Relaxed structures from a DFT study of HI adsorbed on Al/Rh-terminated RhAl(110) precovered with 4.9 I per nm²

They can include metastable forms and reference structures, such as a clean host or a free molecule. Learned potentials proposed many of the starting structures, and made any amorphous part.

A slab (Al32HI6Rh32), relaxed in rev-vdW-DF2 with the first 32 atoms held:
71
Lattice="10.3569 0 0 -3.4523 9.7646 0 0 0 25" pbc="T T F"
Rh 0.863 1.221 6
Al 3.452 1.221 6
Rh 6.042 1.221 6
Al 8.631 1.221 6
Al 0 3.662 6
Rh 2.589 3.662 6
Al 5.178 3.662 6
Rh 7.768 3.662 6
Rh -0.863 6.103 6
Al 1.726 6.103 6
Rh 4.315 6.103 6
Al 6.905 6.103 6
Al -1.726 8.544 6
Rh 0.863 8.544 6
Al 3.452 8.544 6
Rh 6.042 8.544 6
Al 0 0 8.114
Rh 2.589 0 8.114
Al 5.178 0 8.114
Rh 7.768 0 8.114
Rh -0.863 2.441 8.114
Al 1.726 2.441 8.114
Rh 4.315 2.441 8.114
Al 6.905 2.441 8.114
Al -1.726 4.882 8.114
Rh 0.863 4.882 8.114
Al 3.452 4.882 8.114
Rh 6.042 4.882 8.114
Rh -2.589 7.324 8.114
Al 0 7.324 8.114
Rh 2.589 7.324 8.114
Al 5.179 7.324 8.114
Rh 0.868 1.228 10.18
Al 3.458 1.219 10.223
Rh 6.048 1.216 10.2
Al 8.633 1.22 10.22
Al -0.018 3.661 10.245
Rh 2.58 3.657 10.194
Rh 7.752 3.67 10.222
Rh -0.872 6.107 10.213
Rh 4.329 6.087 10.193
Al -1.709 8.546 10.244
Rh 0.881 8.54 10.2
Al 3.466 8.536 10.235
Rh 6.064 8.532 10.18
Al 5.176 3.653 10.262
Al 1.729 6.095 10.252
Al 6.915 6.096 10.287
Rh 2.658 0.005 12.24
Rh 9.506 2.373 12.245
Rh 4.407 9.734 12.233
Rh 4.338 2.36 12.268
Rh 0.885 4.821 12.272
Rh -2.523 7.342 12.324
Rh 2.694 7.271 12.268
Al -3.39 9.752 12.336
Al 1.694 2.444 12.391
Al 6.876 2.427 12.405
Al 3.45 4.841 12.369
Rh 6.046 4.843 12.353
Al 0.053 7.323 12.381
Al 5.23 7.308 12.351
Al 1.792 9.722 12.415
Al 8.624 4.89 12.469
I 8.212 1.333 14.644
I 3.048 1.571 14.657
I -0.155 4.731 14.815
I 2.008 8.101 14.788
I -2.65 7.961 14.993
I 5.65 4.764 15.057
H 6.613 6.363 15.323

A slab (Al32HI6Rh32), relaxed in rev-vdW-DF2 with the first 32 atoms held:
71
Lattice="10.3569 0 0 -3.4523 9.7646 0 0 0 25" pbc="T T F"
Rh 0.863 1.221 6
Al 3.452 1.221 6
Rh 6.042 1.221 6
Al 8.631 1.221 6
Al 0 3.662 6
Rh 2.589 3.662 6
Al 5.178 3.662 6
Rh 7.768 3.662 6
Rh -0.863 6.103 6
Al 1.726 6.103 6
Rh 4.315 6.103 6
Al 6.905 6.103 6
Al -1.726 8.544 6
Rh 0.863 8.544 6
Al 3.452 8.544 6
Rh 6.042 8.544 6
Al 0 0 8.114
Rh 2.589 0 8.114
Al 5.178 0 8.114
Rh 7.768 0 8.114
Rh -0.863 2.441 8.114
Al 1.726 2.441 8.114
Rh 4.315 2.441 8.114
Al 6.905 2.441 8.114
Al -1.726 4.882 8.114
Rh 0.863 4.882 8.114
Al 3.452 4.882 8.114
Rh 6.042 4.882 8.114
Rh -2.589 7.324 8.114
Al 0 7.324 8.114
Rh 2.589 7.324 8.114
Al 5.179 7.324 8.114
Rh 0.865 1.218 10.197
Rh 6.04 1.224 10.199
Al 8.623 1.219 10.241
Rh 2.592 3.661 10.197
Al 5.18 3.654 10.235
Rh 7.771 3.655 10.199
Rh -0.856 6.102 10.199
Al 1.725 6.11 10.241
Rh 4.322 6.1 10.197
Al 6.918 6.093 10.25
Al -1.718 8.545 10.235
Rh 0.859 8.544 10.199
Al 3.456 8.542 10.222
Rh 6.046 8.539 10.197
Al 3.455 1.219 10.28
Al 0.003 3.66 10.252
Rh 2.606 7.37 12.244
Rh 4.277 9.733 12.244
Rh -0.815 2.383 12.272
Rh 4.381 2.452 12.311
Rh 6.067 4.809 12.26
Rh 0.934 4.857 12.272
Rh -2.512 7.324 12.26
Rh -0.851 9.699 12.311
Al 5.141 0.026 12.382
Al 10.317 0.008 12.362
Al 1.764 2.415 12.385
Al -1.725 4.882 12.385
Al 3.432 4.917 12.362
Al 5.281 7.251 12.361
Al 6.954 2.407 12.458
Al 0.048 7.288 12.459
I 4.789 4.051 14.63
I 3.983 8.169 14.608
I -2.223 8.782 14.629
I 8.539 2.423 14.83
I 0.563 5.789 14.83
H 4.188 0.687 15.038
I 4.516 0.468 16.64

A slab (Al32HI6Rh32), relaxed in rev-vdW-DF2 with the first 32 atoms held:
71
Lattice="10.3569 0 0 -3.4523 9.7646 0 0 0 25" pbc="T T F"
Rh 0.863 1.221 6
Al 3.452 1.221 6
Rh 6.042 1.221 6
Al 8.631 1.221 6
Al 0 3.662 6
Rh 2.589 3.662 6
Al 5.178 3.662 6
Rh 7.768 3.662 6
Rh -0.863 6.103 6
Al 1.726 6.103 6
Rh 4.315 6.103 6
Al 6.905 6.103 6
Al -1.726 8.544 6
Rh 0.863 8.544 6
Al 3.452 8.544 6
Rh 6.042 8.544 6
Al 0 0 8.114
Rh 2.589 0 8.114
Al 5.178 0 8.114
Rh 7.768 0 8.114
Rh -0.863 2.441 8.114
Al 1.726 2.441 8.114
Rh 4.315 2.441 8.114
Al 6.905 2.441 8.114
Al -1.726 4.882 8.114
Rh 0.863 4.882 8.114
Al 3.452 4.882 8.114
Rh 6.042 4.882 8.114
Rh -2.589 7.324 8.114
Al 0 7.324 8.114
Rh 2.589 7.324 8.114
Al 5.179 7.324 8.114
Rh 0.869 1.222 10.179
Al 3.461 1.215 10.212
Rh 6.058 1.216 10.197
Al 8.637 1.226 10.242
Al -0.008 3.667 10.227
Rh 2.59 3.656 10.179
Rh 7.754 3.669 10.221
Rh -0.874 6.113 10.221
Al 1.724 6.095 10.242
Rh 4.325 6.09 10.194
Rh 0.872 8.53 10.196
Rh 6.057 8.54 10.194
Al 5.182 3.651 10.255
Al 6.907 6.101 10.286
Al -1.715 8.544 10.255
Al 3.469 8.532 10.251
Rh 2.672 0.006 12.244
Rh -0.796 2.431 12.245
Rh 4.337 2.361 12.244
Rh 0.895 4.822 12.245
Rh 6.038 4.828 12.343
Rh 2.652 7.24 12.273
Rh -2.538 7.344 12.343
Al 1.802 9.711 12.338
Rh 4.415 9.733 12.273
Al 0.051 0.012 12.361
Al 1.737 2.434 12.367
Al 3.458 4.83 12.361
Al 8.594 4.908 12.408
Al 5.205 7.305 12.367
Al 6.91 2.414 12.454
Al 0.028 7.327 12.455
I -0.396 3.942 14.639
I 3.106 1.465 14.651
I 7.372 0.905 14.806
I 1.605 7.397 14.806
I 5.537 4.747 15.034
I -2.634 7.849 15.033
H 6.574 6.332 15.326

A slab (Al32HI6Rh32), relaxed in rev-vdW-DF2 with the first 32 atoms held:
71
Lattice="10.3569 0 0 -3.4523 9.7646 0 0 0 25" pbc="T T F"
Rh 0.863 1.221 6
Al 3.452 1.221 6
Rh 6.042 1.221 6
Al 8.631 1.221 6
Al 0 3.662 6
Rh 2.589 3.662 6
Al 5.178 3.662 6
Rh 7.768 3.662 6
Rh -0.863 6.103 6
Al 1.726 6.103 6
Rh 4.315 6.103 6
Al 6.905 6.103 6
Al -1.726 8.544 6
Rh 0.863 8.544 6
Al 3.452 8.544 6
Rh 6.042 8.544 6
Al 0 0 8.114
Rh 2.589 0 8.114
Al 5.178 0 8.114
Rh 7.768 0 8.114
Rh -0.863 2.441 8.114
Al 1.726 2.441 8.114
Rh 4.315 2.441 8.114
Al 6.905 2.441 8.114
Al -1.726 4.882 8.114
Rh 0.863 4.882 8.114
Al 3.452 4.882 8.114
Rh 6.042 4.882 8.114
Rh -2.589 7.324 8.114
Al 0 7.324 8.114
Rh 2.589 7.324 8.114
Al 5.179 7.324 8.114
Rh 0.861 1.224 10.18
Al 3.458 1.208 10.242
Rh 6.053 1.208 10.218
Al 8.632 1.225 10.249
Al -0.002 3.665 10.223
Rh 2.594 3.657 10.183
Al 5.174 3.66 10.248
Rh 7.758 3.671 10.188
Rh -0.862 6.1 10.196
Rh 4.3 6.115 10.215
Al 6.894 6.115 10.232
Al -1.725 8.544 10.221
Rh 0.877 8.537 10.216
Rh 6.032 8.549 10.195
Al 1.729 6.101 10.257
Al 3.454 8.544 10.29
Rh -2.595 7.362 12.234
Rh -0.913 9.756 12.249
Rh 7.79 0.04 12.326
Rh -0.829 2.471 12.259
Rh 4.246 2.455 12.276
Rh 0.864 4.833 12.267
Rh 6.089 4.875 12.267
Al 10.343 0.028 12.363
Al 1.732 2.417 12.358
Al 6.902 2.456 12.369
Al 3.445 4.87 12.379
Al 8.601 4.914 12.377
Al 0.015 7.293 12.365
Rh 2.57 7.308 12.353
Al 5.169 7.323 12.437
Al 5.199 0.005 12.458
I -1.458 8.306 14.632
I -0.334 3.957 14.67
I 4.727 1.595 14.823
I 5.842 5.629 14.853
I 8.43 0.137 14.997
I 2.324 7.171 15.053
H 3.631 8.451 15.323

A slab (Al32HI6Rh32), relaxed in rev-vdW-DF2 with the first 32 atoms held:
71
Lattice="10.3569 0 0 -3.4523 9.7646 0 0 0 25" pbc="T T F"
Rh 0.863 1.221 6
Al 3.452 1.221 6
Rh 6.042 1.221 6
Al 8.631 1.221 6
Al 0 3.662 6
Rh 2.589 3.662 6
Al 5.178 3.662 6
Rh 7.768 3.662 6
Rh -0.863 6.103 6
Al 1.726 6.103 6
Rh 4.315 6.103 6
Al 6.905 6.103 6
Al -1.726 8.544 6
Rh 0.863 8.544 6
Al 3.452 8.544 6
Rh 6.042 8.544 6
Al 0 0 8.114
Rh 2.589 0 8.114
Al 5.178 0 8.114
Rh 7.768 0 8.114
Rh -0.863 2.441 8.114
Al 1.726 2.441 8.114
Rh 4.315 2.441 8.114
Al 6.905 2.441 8.114
Al -1.726 4.882 8.114
Rh 0.863 4.882 8.114
Al 3.452 4.882 8.114
Rh 6.042 4.882 8.114
Rh -2.589 7.324 8.114
Al 0 7.324 8.114
Rh 2.589 7.324 8.114
Al 5.179 7.324 8.114
Rh 0.861 1.22 10.197
Rh 6.042 1.222 10.195
Al 8.624 1.219 10.243
Rh 2.591 3.661 10.193
Al 5.183 3.657 10.235
Rh 7.77 3.656 10.2
Rh -0.857 6.104 10.2
Al 1.727 6.111 10.241
Rh 4.324 6.099 10.198
Al -1.721 8.542 10.235
Rh 0.861 8.544 10.196
Al 3.456 8.54 10.223
Rh 6.046 8.538 10.199
Al 3.455 1.218 10.272
Al 0.002 3.661 10.253
Al 6.917 6.094 10.26
Rh 2.611 7.365 12.246
Rh 4.277 9.731 12.247
Rh -0.82 2.391 12.279
Rh 4.385 2.451 12.295
Rh 6.061 4.809 12.274
Rh 0.936 4.858 12.27
Rh -2.517 7.331 12.272
Rh -0.851 9.698 12.295
Al 5.14 0.025 12.386
Al 10.318 0.012 12.368
Al 1.766 2.415 12.379
Al 6.956 2.404 12.446
Al -1.728 4.889 12.384
Al 3.433 4.912 12.365
Al 5.275 7.254 12.374
Al 0.048 7.29 12.452
I 4.764 3.967 14.634
I 3.957 8.211 14.635
I -2.159 8.826 14.632
I 0.582 5.79 14.827
I 8.584 2.435 14.862
H 7.927 4.724 16.232
I 7.297 5.761 17.347
